Calculated properties

When an Ag atom occupying a Si lattice site in α-quartz silicon dioxide (most stable geometry for each charge state) is calculated with DFT-HSE06 (remark: depends on the cell's size; not checked against measurements), the pressure coefficient of ε(-1/-2) − EV is -37 meV/GPa and the rate of change with pressure of EC − ET for the (-1/-2) level is 142 meV/GPa.
When the bond scission of adsorbed SiH3Br that gives SiH3* and Br* on molybdenum (110) is calculated with RPBE//rev-vdW-DF2 (remark: not checked against measurements), the energy change of the surface reaction, each species adsorbed on its own is -0.95 eV.
We ran HSE06-D3//r²SCAN+rVV10 on HfCl4 adsorbed on hydroxylated monoclinic ZrO2(-111), with 2.3 terminal OH, 2.3 bridging OH and 2.3 H2O per nm² (molecular adsorption, coverage 0.75 nm⁻²) (remark: not checked against measurements; a bond of the surface opens) and found that its electronic adsorption energy ΔE_ads, exothermic negative is -3.09 eV.
We ran r²SCAN+rVV10 on the reaction O-[C3H9Si]* + MoO2Cl2 → O-MoO2Cl* + [C3H9Si]Cl at a full inhibitor layer of (dimethylamino)trimethylsilane (bound by SiMe3(NMe2) + H* → SiC3H9* + C2H7N; 3.4 per nm²), less one molecule per cell, on a-InGaZnO4 (6.9 OH/nm²) (1.16 nm² surface unit cell) (remark: not checked against measurements; an unconfirmed saddle; one patch of a glass that a learned potential made; other bonds change too; the slab has a lower form) and found that its ETS relative to the separated reactants is 0.37 eV and its activation barrier from the adsorbed state is 1.78 eV.
When the H-elimination step cyclo[C(CH2CH3)CH2CH2CH2CH2CH]* → cyclo[C(CH2CH3)CH2CH2CH2CHCH]* + H* on an Ru(10-15) slab is calculated with RPBE//rev-vdW-DF2, the Ea from the adsorbed reactant is 0.10 eV and the transition-state energy relative to the gas-phase reactant is -0.24 eV.
We ran HSE06 on r²SCAN geometries on the single Shockley stacking fault (1SSF) (3,1) on the (0001) plane of silicon carbide in P63mc (4H polytype, Zhdanov notation read towards the Si face, fault repeat distance 50 Å) and found that its theoretical band gap of the unfaulted crystal is 3.139 eV.
When wurtzite GaN alloyed with Sc at 8.33% of the cation sites ((0001) growth plane, +3% biaxial strain, one quasi-random Ga44Sc4N48 simulation cell, free of domain walls) is calculated with r²SCAN+rVV10, the frozen-ion piezoelectric stress coefficient e33 is -0.75 C/m2, the e33 − e33^(0), with e33^(0) the clamped-ion term is 2.27 C/m2 and the frozen-ion elastic constant C33 is 393 GPa.
When an isolated Ru adatom on a pseudomorphic Nb monolayer on W(110) is calculated with transition-state theory on RPBE with r²SCAN+rVV10's prefactor (remark: not checked against measurements; the added element's arrangement is assumed), the adatom hop rate per path along the easy diffusion direction at 25 °C is 220 s⁻¹, the adatom hop rate per path along the easy diffusion direction at 100 °C is 22000 s⁻¹, the adatom hop rate per path along the easy diffusion direction at 250 °C is 4.1e+06 s⁻¹ and the adatom hop rate per path along the easy diffusion direction at 400 °C is 7.5e+07 s⁻¹.
We ran DFT-r2SCAN on an O atom (bonded to 4 In; 2.96 Å from the defect) at an O vacancy holding two H (charge 0; as two H on metals; the missing O was bonded to 3 In; nearest metals In at 2.0 Å, In at 2.2 Å, In at 2.5 Å, Zn at 2.6 Å and In at 3.6 Å) in amorphous In-Ga-Zn oxide (In:Ga:Zn = 3:1:1) (remark: not checked against measurements; a learned potential made the glass; with the core hole its sign may differ) and found that its ΔEB(O 1s, initial state) with respect to the pristine-film O average is 0.33 eV and its initial-state O 1s core-level binding energy shift relative to the same atom in the defect-free structure is 0.08 eV.
When RuSi(110) (CsCl prototype, Ru/Si termination) with Ni on one Si site 2.1 Å deep is calculated with BEEF-vdW on rescaled rev-vdW-DF2 geometries (remark: the same calculation in rev-vdW-DF2 missed its lab check on pure metals), the substitution energy relative to bulk Si and ferromagnetic bulk Ni is 1.33 eV and the E_segr from a like site at 4.2 Å depth to this site (negative if exothermic) is -0.01 eV.
When an O atom (bonded to 1 H at 0.97 Å, 1 Si at 1.71 Å and 1 Hf at 2.17 Å; bonded to the added H; 1.4 Å into the amorphous SiO2 from the SiO2/HfO2 interface nearest the channel's lower face) at interstitial H (charge +1; 1.5 Å into the amorphous SiO2 from the SiO2/HfO2 interface nearest the channel's lower face) in a stack of HfO2 on SiO2/Si(110) is calculated with PBEsol ΔSCF on HSE06 geometries (remark: atoms' shifts narrowly missed their lab check; one small model of the interface; a final state kept from drawing electrons into an empty level), the O 1s BE shift vs. the mean BE inside defect-free a-SiO2 on the channel's top surface is 2.51 eV, the initial-state part of the O 1s shift (relative to the mean line inside the amorphous SiO2 on the channel's upper face without the defect) is 2.23 eV and the final-state (screening) part of the O 1s shift (relative to the mean line inside the amorphous SiO2 on the channel's upper face without the defect) is 0.28 eV.
When Ti_5 on TiN(111) whose next N layer is fully replaced by O (lowest-energy flat-lying configuration) is calculated with r²SCAN+rVV10 (remark: its magnetic state differs between methods; an idealized termination), the closest Ti···Ti contact within the cluster is 2.75 Å, the minimum distance to surface O atoms is 1.89 Å, the sum of the Hirshfeld spin moments of the cluster atoms is 7.8 Bohr magnetons and the adhesion energy relative to the free cluster frozen in its supported geometry (positive = bound) is 17.07 eV.
When an O atom (bonded to 2 In and 1 Zn; 2.70 Å from the defect) at interstitial H (charge +1; as a hydroxyl; nearest metals In at 2.6 Å, In at 2.6 Å, In at 2.7 Å, In at 2.8 Å and Zn at 3.5 Å) in amorphous oxide with a metal composition of In:Ga:Zn = 5:1:6 is calculated with DFT-r2SCAN (remark: not checked against measurements; a learned potential made the glass; includes a lasting rearrangement of the glass; without the cell's charged background, about 0.2 eV higher per unit of positive charge; with the core hole its sign may differ), the ΔEB(O 1s, initial state) with respect to the pristine-film O average is -0.05 eV and the initial-state O 1s core-level binding energy shift relative to the same atom in the defect-free structure is 0.08 eV.
We ran r²SCAN on r²SCAN+rVV10 geometries on a free-standing (111) slab of polar orthorhombic (Pca21) HfO2 with 5 cation layers (polar axis: c, biaxial strain: -1.5%, adsorbates per 44 Å² cell: 1 OH⁻ (positive face) + 1 H⁺ (negative face)) (remark: not checked against measurements; sensitive to the arrangement of H) and found that its difference in vacuum energy level, positively poled face minus negatively poled face is 0.31 eV.
We ran ωB97M-V with measured sublimation enthalpies and rev-vdW-DF2's formation energy of the solid on the reaction of gaseous Ni(CO)4 with 2 SiH2I2(g) to give solid NiSi2, 4 CO(g), 2 H2(g) and 2 I2(g) (remark: this method missed its lab check) and found that its 298 K reaction enthalpy is 2.33 eV.
When HfCp2Me2 adsorbed on amorphous Si3N4 with 4.3 NH2 and 4.3 NH per nm² (molecular adsorption, coverage 0.86 nm⁻²) is calculated with r²SCAN+rVV10 (remark: one small patch, and a learned potential made the glass; the surface is metastable, as it has a lower form), the min. nonbonded d(C···H), C in adsorbate, H in surface is 2.34 Å and the largest change in hafnium-carbon bond length on adsorption is -0.018 Å.
When La2Zn17 in R-3m (geometry optimized at the r²SCAN level) is calculated with DFT-PBEsol, the average Fermi velocity is 6.75 ×10⁵ m/s.
When wurtzite AlN with B on 16.7% of the cation sites ((0001) film at -2% biaxial strain, one quasi-random Al40B8N48 cell) is calculated with HSE06 on r²SCAN+rVV10 geometries (remark: this method missed its lab check), the theoretical energy gap (counting any defect levels) is 6.0 eV.
When Mn substituting for Si at the (011) twin boundary in MnP-type NiSi (one solute atom per 0.66 nm²) is calculated with RPBE (remark: not checked against measurements), the ΔW_sep per solute atom (Rice-Wang), solute at the most stable site of either fracture surface, negative for embrittlement is -0.43 eV.
We ran binary-encounter-Bethe (BEB) theory on Hartree-Fock orbitals with an ωB97M-V threshold on gaseous GeMe2(OMe) (name: methoxodimethylgermanium) (remark: not checked against measurements) and found that its total EI cross section (50 eV) is 12.7 Å², its total EI cross section (70 eV) is 13.5 Å², its total EI cross section (100 eV) is 13.1 Å², its total EI cross section (200 eV) is 10.4 Å², its total EI cross section (500 eV) is 6.08 Å² and its total EI cross section (1000 eV) is 3.68 Å².
We ran r²SCAN+rVV10 on Si2H6 adsorbed on the bare (111) facet of Ni (molecular adsorption, coverage 1.20 nm⁻²) (remark: partly dissociated, with a bond stretched by over 18%; at best metastable, as a reacted form is lower in r2SCAN+rVV10; some Bader basins are ill defined) and found that its net atoms-in-molecules (Bader) charge on the adsorbate is 0.46 e.
We ran ωB97X-D3(BJ) on the transition state of the gas-phase abstraction TaH3Cp2 + H → TaH2Cp2 + H2 (doublet path) and found that its Ta-H distance (breaking bond) is 1.76 Å, its Mayer bond order of the breaking Ta–H bond is 0.86, its length of the forming H–H bond is 2.02 Å and its H-H Mayer bond order (forming bond) is 0.00.
When wurtzite AlN with Zn on 6.25% of the cation sites and Mo on 2.08% of the cation sites (stress-free, one quasi-random Al44Zn3MoN48 cell) is calculated with DFT-PBEsol, the ε11^S (static, ⊥ c) is 8.96 and the static k value along c at fixed strain is 11.20.
We ran CCSD(T)//ωB97X-D3(BJ) on the gas-phase bond fission of CH2ClI yielding CH2Cl + I (remark: not checked against measurements) and found that its bond cleavage energy at 0 K is 2.06 eV.
When the reaction Rh(acac)3(g) + 9 NH3(g) → Rh(s) + 9 HCN(g) + 6 CO(g) + 39/2 H2(g) (acac: acetylacetonate) is calculated with optB88-vdW//rev-vdW-DF2 (remark: this method missed its lab check, putting depositions too far uphill), the ZPE-uncorrected reaction energy (electronic energies only) is 27.53 eV, the Gibbs reaction energy at 200 °C, all gases at 1 bar each is 6.45 eV, the Gibbs reaction energy at 300 °C, all gases at 1 bar each is 3.08 eV and the Gibbs reaction energy at 400 °C, all gases at 1 bar each is -0.34 eV.
We ran a mean-field microkinetic model on RPBE//rev-vdW-DF2 (worse than guessing on published processes) on thermal ALD of IrAl on Al/Ir-terminated IrAl(110) from Ir(acac)3, then Al(CH3)2Cl, then H2 (doses: 10 Pa for 2 s then 100 Pa for 10 s then 100 Pa for 10 s, with 5 s purges, acac: acetylacetonate) (remark: this model missed its lab check; the model has no sink for the precursor's carbon, so any that stays limits growth; some by-products' volatility is assumed; saturation is unsure, as dense layers rebuild the surface; no growth of IrAl; that may be false, as this functional puts deposition too far uphill; not yet steady) and found that its net growth per cycle (GPC) of Al at 200 °C is 0.070 atoms/nm², its net growth per cycle (GPC) of Ir at 200 °C is 0.00 atoms/nm², its net growth per cycle (GPC) of Al at 300 °C is 0.0066 atoms/nm², its net growth per cycle (GPC) of Ir at 300 °C is 0.00 atoms/nm², its net growth per cycle (GPC) of Al at 400 °C is 0.0083 atoms/nm² and its net growth per cycle (GPC) of Ir at 400 °C is 0.00 atoms/nm².
When the reaction In-O + H2O → In-OH + H-O of one molecule with one In-O bond in glassy In2O3 (attack on the In of one InO5 unit, at a 2.07 Å bond selected for a low-lying TS and product, leaving O shared by 3 In at 90° and 143° to that bond) is calculated with rev-vdW-DF2 on r²SCAN+rVV10 geometries (remark: the same calculation in r2SCAN+rVV10 missed its lab check on reaction energies; a learned potential made the glass; other bonds change too; the search is unsure in glasses with a metal; the attacked bond doesn't fully break), the reaction energy relative to the gas-phase molecule and the pristine glass (negative = exothermic) is -0.31 eV.
We ran transition-state theory on ωB97M-V//r²SCAN+rVV10 on the reaction PCl3 → PCl2* + Cl* on Si(100)-(2×1), with one H on each dimer atom (1.18 nm² cell, gas at 10 Pa) (remark: r2SCAN+rVV10 missed its lab check on sticking probabilities; with estimated vibrations) and found that its lg(r_net / s⁻¹) per site, competing pathways excluded, T = 150 °C is -17.3, its lg(r_net / s⁻¹) per site, competing pathways excluded, T = 250 °C is -14.0, its lg(r_net / s⁻¹) per site, competing pathways excluded, T = 350 °C is -11.8 and its lg(r_net / s⁻¹) per site, competing pathways excluded, T = 450 °C is -10.1.
We ran DFT-r2SCAN on an O atom (neighbours Zn at 1.99 Å (which has 4 O), In at 2.20 Å (5 O), In at 2.21 Å (6 O), In at 2.28 Å (6 O)) in amorphous oxide with a metal composition of In:Ga:Zn = 4:2:3 (melt-quench model no. 4, without defects) (remark: not checked against measurements; a learned potential made the glass) and found that its ΔEB(O 1s, initial state) with respect to the pristine-film O average is -0.18 eV.
We ran r²SCAN+rVV10 on the etch step (*Ge)(*Si)SiF2 + F(g) → (*Ge)SiF3 + *Si• (F• breaking the Si-Si back bond; once the site has reacted with 1 F2) on Si0.5Ge0.5(100) 2×1 with a single F bonded to each dimer atom (starting site geometry: one Si bound to F (1.59 Å), F (1.59 Å), Si (2.34 Å) and Ge (2.38 Å), cell area: 1.22 nm²) (remark: one random arrangement of the alloy; the path was followed in a higher electronic state) and found that its ΔZPE of reaction (separated reactants → product) is 0.06 eV.
When gaseous SiCl(thf) (name: chloro(tetrahydrofuran)silicon) is calculated with ωB97M-V//ωB97X-D3(BJ) (remark: not checked against measurements), the adiabatic ionization energy is 5.45 eV.
When the gas-phase dissociative ionization e⁻ + Hguan → CH3CHNC(N(CH3)2)NHCH(CH3)2 + CH3⁺ + 2 e⁻ (parent molecule: N,N'-diisopropyl-N'',N''-dimethylguanidine) is calculated with r²SCAN-D4//ωB97X-D3(BJ), the thermochemical threshold Eth(0 K) is 12.95 eV.